V_O + F near the interface of a-SiO2 on a-InGaZnO4 (a-InGaZnO4 side of interface 2, d = 0.7 Å) was studied in r²SCAN (remark: one site in one model; a lower structure may be missing; includes a wider rearrangement of the stack; not checked against measurements), where its fluorine binding energy with respect to interstitial F 3.8 Å into amorphous SiO2 (positive = bound), Fermi level at the valence-band maximum of amorphous InGaZnO4 equals 2.22 eV.